Simulation summary

With RPBE, we obtain for BH3 on θ = 0.25 ML O (fcc hollows, 2×2) on Ir(111) (coverage 0.98 per nm², intact) (remark: at best metastable, as a reacted form is lower in r2SCAN+rVV10) a shortest bond from adsorbate B to surface Ir of 2.08 Å. Calculations on GaN with PBEsol yield an on-site force constant of Ga (softest direction) of 17.7 eV/Å², an on-site force constant of Ga (intermediate direction) of 18.4 eV/Å² and an on-site force constant of Ga (stiffest direction) of 18.4 eV/Å². Calculations on RhSi (2 0 1) [Pnma] (outer planes as cut: Si/Rh/RhSi/RhSi at depths of 0.0/0.3/0.6/1.6 Å, axes: 5.6 × 3.1 × 6.4 Å) with RPBE//rev-vdW-DF2 (remark: not checked against measurements) yield a surface energy of 2.1 J/m2. With CCSD(T)//ωB97X-D3(BJ), we obtain for the gas-phase dissociative electron attachment e⁻ + SnMe2(OMe) → SnMe(OMe)⁻ + CH3 (remark: not checked against measurements) a thermochemical threshold energy at 0 K of 0.53 eV. With B3LYP-D4/C-PCM, we obtain for the fifth transition state in the aqueous cleavage of the Si-N bond of Si(NHSiH3)2(NH2)-NH2 (a cluster model of silicon nitride) by water (helped by H3PO4) (3 further explicit waters, etchant at 1 mol/L, associative path; at this point: Si-O breaks) a Si-N distance (bond to the leaving group) of 1.931 Å and a magnitude of the imaginary frequency of 61 cm-1. Calculations on the gas-phase formation of BBr2SiH3 and SiH3Br from BBr3 and Si2H6 by silylation with PW6B95-D3(BJ)//ωB97X-D3(BJ) (remark: not checked against measurements) yield a reaction enthalpy at 298 K of -6.9 kJ/mol. Calculations on layer of Co adatoms on the (110) surface of CoAl with mixed Al-Co termination (0.91 nm² cell) with optB88-vdW//rev-vdW-DF2 (remark: not checked against measurements; lies above a mixture of thinner and denser layers in rev-vdW-DF2) yield a mean formation energy per adsorbate (4.4 per nm², against Co(s)) of 0.83 eV, a mean formation energy per adsorbate (8.8 per nm², against Co(s)) of 0.60 eV, a mean formation energy per adsorbate (11.0 per nm², against Co(s)) of 0.55 eV, a mean formation energy per adsorbate (13.2 per nm², against Co(s)) of 0.46 eV and a mean formation energy per adsorbate (15.4 per nm², against Co(s)) of 0.38 eV. Calculations on free-standing monolayer PdS2 (pentagonal) with rev-vdW-DF2 (remark: such values missed their lab check) yield a valence band maximum relative to the vacuum level of -5.78 eV. Calculations on CsCl-type LiAg (r2SCAN structure) with r2SCAN yield a ballistic conductance per area (across the (001) plane) of 0.768 ×10¹⁵ S/m², a ballistic conductance per area (across the (110) plane) of 0.744 ×10¹⁵ S/m² and a ballistic conductance per area (across the (111) plane) of 0.803 ×10¹⁵ S/m². Calculations on the reaction ZnCl2(en)* + 2 H* (on O) → Zn vacancy holding 2 H + ZnCl2(en)(g) (en = ethylenediamine) at a top Zn atom (originally bonded to 3 O) on ZnO(10-10) (wurtzite, P6_3mc, bare surface) (1.34 nm² cell) with RPBE//r²SCAN+rVV10 (remark: not checked against measurements; a state may be metastable) yield a desorption energy of the etch product of 1.57 eV. Calculations on an O atom (in a molecule with no bond to the surface; bonded to C; accepting 2 H bonds from O) of intact adsorbed acetic acid on α-Al2O3 (0001) (hydroxylated, bridging OH: 15.3 nm⁻²) (coverage 0.73 per nm²) with r²SCAN+rVV10 yield a bond length O-C of 1.23 Å, a shortest hydrogen-bond length from H to its acceptor (accepted from O) of 1.95 Å and a height above the adsorbate-free surface's top heavy atom of 2.5 Å. Calculations on the reaction Hf(C2H5)* + F* + Zn(C2H5)2(g) → Hf(C2H5)2* + ZnF(C2H5)(g) at a top Hf atom (originally bonded to 6 F) on amorphous HfF4 model (1.39 nm² cell) with r²SCAN+rVV10 (remark: not checked against measurements; one site of one small amorphous model) yield a reaction energy of the ligand's uptake of 1.02 eV. Calculations on one He atom in hydrogenated amorphous carbon (a-C:H) with 36% H (modelled as C96H54) (at one cell's lowest site, centred 2.37 Å from the nearest atom of the undisturbed glass, closest contact He to H 2.40 Å) with r²SCAN on r²SCAN+rVV10 geometries (remark: not checked against measurements; the glass is a bond-switching model) yield a solution energy (from the free gas, negative if bound) of 0.05 eV. Calculations on a Ga atom (with a share of the trapped electrons; neighbours O at 1.89, 1.90 and 1.96 Å; nearest metal Ga at 2.49 Å; 2.37 Å from the defect) at interstitial H (charge -1; as a hydroxyl; nearest metals Zn at 2.3 Å, Ga at 2.4 Å, Ga at 2.4 Å, In at 2.8 Å and In at 3.2 Å) in amorphous 1:3:2 indium-gallium-zinc oxide with r2SCAN (remark: a learned potential made the glass; metals trap two of the electrons, and in HSE06 such forms are almost never as stable as charge +1; includes a lasting rearrangement of the glass) yield a gain of s electrons in the atom's sphere (relative to the same atom without the defect) of 0.09. Calculations on an adatom of N on free-standing monolayer h-BN with r²SCAN+rVV10 with spin–orbit coupling (remark: the conduction band edge is a weakly bound state; such values missed their lab check) yield a transition level below conduction band (+1/0) of 5.39 eV and a transition level below conduction band (0/-1) of 3.21 eV. Calculations on a Ga atom (neighbours O at 1.81, 1.84, 1.85 and 1.92 Å; nearest metal In at 3.09 Å; 2.06 Å from the defect) at an O vacancy (charge +2; the missing O was bonded to 1 In and 2 Ga; nearest metals Ga at 2.1 Å, In at 2.3 Å, Ga at 2.8 Å, In at 3.4 Å and Ga at 3.4 Å) in amorphous indium-gallium oxide (3:1 In:Ga) with r2SCAN (remark: not checked against measurements; a learned potential made the glass; includes a lasting rearrangement of the glass; without the cell's charged background, about 0.2 eV higher per unit of positive charge; with the core hole its sign may differ) yield an initial-state Ga 1s binding-energy shift (relative to its element's mean in the defect-free film) of 0.38 eV and an initial-state Ga 1s binding-energy shift (relative to the same atom without the defect) of 0.46 eV. Calculations on rock-salt AlN co-doped with 4.17 at.% Be and 4.17 at.% Hf (cation basis) (stress-free, one quasi-random Al44Be2Hf2N48 cell) with LDA (remark: the same calculation in r2SCAN+rVV10 missed its lab check) yield an energy relative to the wurtzite phase of 195.4 meV per formula unit. Calculations on the gas-phase reaction MoF6 + cyclo[NHSiH2NHSiH2] → Mo(cyclo[NSiH2NHSiH2])F5 + HF (second reactant: a molecular model of a silazane ring of two Si; surface modeled: silicon nitride) with ωB97M-V//ωB97X-D3(BJ) (remark: not checked against measurements; a structure keeps a stray imaginary mode) yield a reaction enthalpy at 298 K of 2.8 kJ/mol, a Gibbs energy of reaction at 100 °C and 1 bar of 4.9 kJ/mol, a Gibbs energy of reaction at 200 °C and 1 bar of 6.2 kJ/mol, a Gibbs energy of reaction at 300 °C and 1 bar of 7.5 kJ/mol and a Gibbs energy of reaction at 400 °C and 1 bar of 8.9 kJ/mol. With HSE06, we obtain for an In atom (bonded to 6 O at 2.09 to 2.37 Å; 4.6 Å into the amorphous InGaZnO4 from the interface) in a stack of amorphous Al2O3/amorphous InGaZnO4 heterostructure (remark: one small model of the interface) an intrinsic-atomic-orbital (IAO) charge of In (ground state) of 1.19 e. With PBE0-D3(BJ)/SMD//B3LYP-D4, we obtain for the splitting of the Ge–H bond in Ge(GeH3)2(OH)–H (a cluster mimicking Ge) on reaction with HF under aqueous conditions (3 further explicit waters, etchant at 1 mol/L, direct path with no adduct) (remark: this method missed its lab check; the change with temperature is unreliable; ωB97M-V's barriers for Ge and SiGe are far above those from measured etch rates) a log10 of the Eyring rate per bond in s⁻¹ (80 °C, 1 mol/L of etchant) of -6.0. Calculations on gaseous SiHClBrI (name: bromochloroiodosilane) with ωB97M-V//ωB97X-D3(BJ) yield a vertical ionization energy of 9.99 eV and an adiabatic ionization energy of 9.72 eV. With harmonic transition-state theory on r²SCAN+rVV10//rev-vdW-DF2, we obtain for the decomposition of adsorbed SiCl2I to adsorbed SiCl2 and adsorbed I on silicon-terminated TiSi(210) (indexed with b < c < a) (remark: the same calculation in rev-vdW-DF2 missed its lab check on barriers) a log10 of the forward rate constant in s⁻¹ (200 °C) of 11.8, a log10 of the forward rate constant in s⁻¹ (300 °C) of 11.9, a log10 of the forward rate constant in s⁻¹ (400 °C) of 12.0 and a log10 of the backward rate constant in s⁻¹ (300 °C, per site at unit coverages) of 11.8. With r2SCAN, we obtain for an As-on-Ga antisite paired with O substituting for As in GaAs (in its lowest form at each charge) (remark: one charge would lose its carrier to a band) a transition level above valence band (+1/-1) of 0.97 eV, a pressure coefficient of the transition level's height above the valence band (+1/-1) of 4 meV/GPa and a pressure coefficient of the transition level's depth below the conduction band (+1/-1) of 106 meV/GPa. With ωB97M-V//r²SCAN+rVV10, we obtain for the reaction N-H* + SiH2I2 → N-SiH2I* + HI on amorphous Si3N4 with 4.3 NH2 and 4.3 NH per nm² (1.16 nm² cell) (remark: r2SCAN+rVV10 missed its lab check on barriers; its edge-sharing tetrahedra may be unusually reactive; one patch of a glass that a learned potential made; the slab has a lower form) a transition-state energy (relative to the separated reactants) of -0.63 eV.